## Pt2Si3 in No. 194, Pb_Pt center, 6.25% Pb doping
r²SCAN results
unit-cell edge length a: 3.963 angstrom
c lattice constant: 12.04 angstrom
average distance from the impurity site to the 8 nearest atoms: 2.828 angstrom
per-atom volume change ΔV/V0: 3.031 %